First-principles data

Na3LaS3 (No. 214) by DFT-r2SCAN -> V/N 28.2 Å³/atom
claudetite (arsenic(III) oxide) by the Bethe-Salpeter equation (on r²SCAN's bands, from G0W0's gap) -> theoretical E_opt (lowest bright exciton, QP gap from G0W0) 5.44 eV
Cs2Te2S (No. 4) by DFT-HSE06 -> theoretical lowest direct bandgap 1.57 eV
NaMgVO4 (No. 63) by DFT-r2SCAN -> electronic contribution to the dielectric constant 3.23, frequency of the softest optical mode at the Brillouin-zone center 76 cm⁻¹, highest phonon frequency at Γ with the non-analytical term correction 1008 cm⁻¹, ω_min of the polar optical modes 80 cm⁻¹, zero-frequency birefringence 1.92